DFT results

compound	space group	case	method	remark	lowest of the three principal elastic dipole components, charge +2, Fermi level pinned to the VBM (positive = lattice dilation) [eV]	middle eigenvalue of the elastic dipole tensor, charge state +2, E_F at the valence band maximum (positive for lattice expansion) [eV]	P_max(q = +2, E_F = E_VBM), largest eigenvalue of the elastic dipole tensor (positive = expansion) [eV]
monoclinic HfO2	P21/c	interstitial H next to interstitial N, in its lowest form at each charge	r²SCAN	not checked against measurements	4.5	6.6	12.4